DFT results

Within r2SCAN, Hf2V2WO12 in Pbcn is found to have a band strength A of the most intense infrared absorption of 5556 km/mol per formula unit, a summed intensity of all IR-active modes per unit volume of 84.85 km/mol per Å³, a fraction of the total IR intensity in the strongest line of 22 % and a maximum phonon frequency ω_max at the Gamma point (no NAC) of 1041 cm^-1.